[r2SCAN] Zr-Hg-Al compound Zr2HgAl (space group #139): density of states within about 0.2 eV of the Fermi level = 0.712 states/eV per atom, mean Fermi velocity = 4.386 10⁵ m/s, energy relative to the P4/mmm structure = 38.11 meV/atom